Formula, Space group, experimental value, Theory, Result
C6H5IO, P21/c, -, r2SCAN+rVV10 shifted to the HSE06 gap, real part of the refractive index for E ∥ b at 589 nm 1.99; refractive index for 589 nm light polarised at an angle of 29° to the a-axis 2.05; refractive index at 589 nm at 39° to the c axis 2.10
monoclinic Co3(C2O4)(SeO3)2, "C2/m, no. 12", -, r2SCAN+U shifted to the HSE06 gap, real part of the refractive index for E ∥ b at 589 nm 1.83; refractive index at 589 nm at 3° to the c axis 1.84; refractive index n for 589 nm light polarised nearly normal to the b–c plane 2.01
monoclinic Li3SrP2, "C2/m, no. 12", -, r2SCAN shifted to the HSE06 gap, refractive index for 589 nm light polarised at an angle of 3° to the a-axis 3.00; real part of the refractive index for E ∥ b at 589 nm 3.04; n(589 nm) nearly ⊥ ab 3.21
Ca3Sn2Si4O14, C2/c, -, r2SCAN shifted to the HSE06 gap, real part of the refractive index for E ∥ b at 589 nm 1.79; refractive index for 589 nm light polarised at an angle of 44° to the a-axis 1.79; refractive index at 589 nm at 15° to the c axis 1.83
brown phase BaNd2CuO5, -, -, r2SCAN shifted to the HSE06 gap, refractive index at 589 nm (E ⊥ c) 2.13; index of refraction along c at a wavelength of 589 nm 2.16
orthorhombic MgMnO(AsO4), "P212121, no. 19", -, r2SCAN+U shifted to the HSE06 gap, refractive index n_a at 589 nm 1.97; real part of the refractive index for E ∥ b at 589 nm 1.80; index of refraction along c at a wavelength of 589 nm 1.83
tetragonal K2SrOsO6, "I4/m, no. 87", -, r2SCAN shifted to the HSE06 gap, refractive index at 589 nm (E ⊥ c) 2.50; index of refraction along c at a wavelength of 589 nm 2.48
monoclinic potassium calcium niobate, "P21/m, no. 11", -, r2SCAN shifted to the HSE06 gap, refractive index n_a at 589 nm 2.07; real part of the refractive index for E ∥ b at 589 nm 2.08; refractive index n for 589 nm light polarised normal to (001) 2.12
FrTiVF6, Imma, -, r2SCAN+U shifted to the HSE06 gap, refractive index n_a at 589 nm 1.81; real part of the refractive index for E ∥ b at 589 nm 1.76; index of refraction along c at a wavelength of 589 nm 1.96
ZnTe, P-3m1, "ZnTe (zincblende, F-43m): refractive index 2.8 (at 1030 nm), refractive index 2.72 (at 2870 nm)", r2SCAN+rVV10 shifted to the HSE06 gap, refractive index at 589 nm (E ⊥ c) 3.09; index of refraction along c at a wavelength of 589 nm 2.91
monoclinic Sr5CaBr12, "C2/m, no. 12", -, r2SCAN+rVV10 shifted to the HSE06 gap, refractive index n for 589 nm light polarised normal to (001) 1.75; real part of the refractive index for E ∥ b at 589 nm 1.78; refractive index n_a at 589 nm 1.78
FeGaF6, R-3, -, r2SCAN+U shifted to the HSE06 gap, refractive index at 589 nm (E ⊥ c) 1.53; index of refraction along c at a wavelength of 589 nm 1.54
trigonal RbKPaBr6, "P-31c, no. 163", -, r2SCAN+rVV10 shifted to the HSE06 gap, refractive index at 589 nm (E ⊥ c) 1.67; index of refraction along c at a wavelength of 589 nm 1.66
monoclinic AgBi3Te5, "C2/m, no. 12", -, r2SCAN+rVV10 shifted to the HSE06 gap, real part of the refractive index for E ∥ b at 589 nm 5.51; refractive index at 589 nm at 33° to the c axis 5.25; refractive index for 589 nm light polarised at an angle of 28° to the a-axis 5.84
Pb2SeI2, R-3m, -, r2SCAN shifted to the HSE06 gap+SOC, refractive index at 589 nm (E ⊥ c) 4.30; index of refraction along c at a wavelength of 589 nm 3.97
MgFeSiO4, Pnma, -, r2SCAN+U shifted to the HSE06 gap, refractive index n_a at 589 nm 1.74; real part of the refractive index for E ∥ b at 589 nm 1.77; index of refraction along c at a wavelength of 589 nm 1.78